{"formula": "InGa2AlN2P2", "sg": "P1, #1", "xc": "DFT (LDA)", "remark": "doubtful: it includes the strain energy of another functional's geometry", "energy of mixing from In3AlN2P2 and Ga3AlN2P2 in the Cm structure [meV/atom]": 39.63}